When Bi diffusion along the Cu(111)/N-terminated WC-type TaN(0001) coincidence interface (4:3 surface unit cells, twist angle 30°, in-plane strain in TaN of -0.6% and -0.6%) is calculated with DFT (r2SCAN) (remark: this method missed its lab check; an idealized interface), the E(substitutional Bi) − E(most stable Bi state there) is 0.26 eV and the ΔE(Bi_Cu–V_Cu) vs. the lowest-energy Bi configuration there is 0.00 eV.